DFT results

Task: estimate the DFT (r2SCAN) result for NbMoSi₂C₄ (space group P3m1, No. 156).
Answer: volume 12.0 Å^3/atom

Q: What does r²SCAN+D3(BJ) give for WHfS2Te2 (space group P-3m1) (at 4.5 GPa)?
A: The volume is 20.6 Å^3/atom.

Task: estimate the DFT-PBEsol result for NpP2 (space group P4/nmm).
Answer: volume 17.4 Å^3/atom

Task: estimate the N12 result for Cu₆GeO₈ (space group Fm3̄m, No. 225) (under 6 GPa).
Answer: volume 11.8 Å^3/atom

Task: estimate the DFT (r2SCAN) result for ZrTaNi₂Ge₄ (space group P4mm, No. 99).
Answer: volume 15.4 Å^3/atom

Task: estimate the PET-OMAD-S (machine-learned potential) result for ZrNb₂MoGe₄ (space group R3̄m, No. 166).
Answer: volume 16.8 Å^3/atom

Q: What does DFT-PBEsol give for ZnGa2Po4 (space group C2)?
A: The volume is 32.4 Å^3/atom.

Task: estimate the DFT-PBEsol result for V5Rh6Ni (space group Immm) (-1% uniaxial strain along [100]).
Answer: volume 12.9 Å^3/atom

Q: What does rev-vdW-DF2 give for SnC2O4 (space group C2/c) (-1.5% biaxial strain in the (001) plane)?
A: The volume is 13.3 Å^3/atom.

Task: estimate the DFT (LDA) result for CuIn₃As₂Se₂ (space group P4̄m2, No. 115).
Answer: volume 25.7 Å^3/atom

Q: What does MACE-MPA-0 (machine-learned potential) give for Hg₃STe₂ (space group P1, No. 1)?
A: The volume is 31.7 Å^3/atom.

Q: What does hybrid DFT (HSE06) give for KHgPS4 (space group I-4)?
A: The volume is 30.4 Å^3/atom.

Q: What does DFT-PBEsol give for MnPdP (space group P6̄2m, No. 189) (parallel spin configuration)?
A: The volume is 13.2 Å^3/atom.

Q: What does DFT-PBEsol give for Rb₄O₈ICl₃ (space group Imm2, No. 44) ([010] axis strained uniaxially by +2%)?
A: The volume is 20.5 Å^3/atom.

Q: What does DFT (r2SCAN) give for Pd₃Ni₁₃ (space group P6̄m2, No. 187) (under 10 GPa)?
A: The volume is 11.0 Å^3/atom.

Q: What does PET-OMat-S (machine-learned potential) give for L10 NiPd (space group P4/mmm, No. 123)?
A: The volume is 13.2 Å^3/atom.